Calculated properties

Compound, Symmetry, Theory, ΔHf [eV atom⁻¹]
Zr₃AgAl₃Si₂, P6̄2m, DFT-HSE06, -0.56